Calculated properties

DFT-LDA predicts that orthorhombic Mg4Ce2PtCu (Amm2) has a formation energy from the elements of -0.28 eV atom⁻¹. DFT (PBEsol) predicts that tetragonal ordered Hf0.2Zr0.8Zn (P4/mmm) has a formation energy from the elements of -0.28 eV atom⁻¹. HSE06 hybrid DFT predicts that trigonal Co6Ni7Cu (P3m1) (remark: doubtful: the cell isn't fully relaxed) has a formation energy from the elements of -0.06 eV atom⁻¹. HSE06 hybrid DFT predicts that a nanosheet of monoclinic Pt3SSe2Te3 (Cm) (1 ML) (remark: doubtful: it includes the strain energy of another functional's geometry) has a formation energy from the elements of -0.44 eV atom⁻¹. SevenNet-0 (machine-learned potential) predicts that monoclinic Sr2GeO4 (P2_1/c) has a formation energy from the elements of -2.56 eV atom⁻¹. PET-MAD-S 1.6 (machine-learned potential) predicts that monoclinic Sr2PdIn2 (C2/m) has a formation energy from the elements of -0.63 eV atom⁻¹. Experimentally, V2O3 (R-3c) has a formation enthalpy of -1219 kJ/mol (298 K). r2SCAN meta-GGA predicts that bixbyite-type V2O3 has a formation energy from the elements of -2.63 eV atom⁻¹. r2SCAN meta-GGA gives orthorhombic Zn2HfO4 (Pbam) a formation energy from the elements of -2.54 eV atom⁻¹. DFT (PBEsol) gives orthorhombic Rb2Pt3S4 (Fmmm) a formation energy from the elements of -0.75 eV atom⁻¹. SOGGA gives orthorhombic SrCd2 (Imma) a formation energy from the elements of -0.31 eV atom⁻¹. WC predicts that monoclinic La2Pt2Ga3Ge3 (C2) (remark: doubtful: it includes the strain energy of another functional's geometry) has a formation energy from the elements of -0.82 eV atom⁻¹. DFT (PBEsol) predicts that orthorhombic Zr4Ir3PtGa2Al2 (Imm2) has a formation energy from the elements of -0.84 eV atom⁻¹. HSE06 hybrid DFT predicts that Zn2Mo3O8 (P63mc) (remark: doubtful: it includes the strain energy of another functional's geometry) has a formation energy from the elements of -1.82 eV atom⁻¹. MACE-MPA-0 (machine-learned potential) gives Co3IrIn8 (P422) a formation energy from the elements of -0.05 eV atom⁻¹. r2SCAN+D3(BJ) gives monoclinic K2MgGeS4 (C2) a formation energy from the elements of -1.30 eV atom⁻¹. HSE06 hybrid DFT gives tetragonal Co11Pb3Si2 (P4/mmm) (remark: doubtful: it includes the strain energy of another functional's geometry) a formation energy from the elements of 0.18 eV atom⁻¹.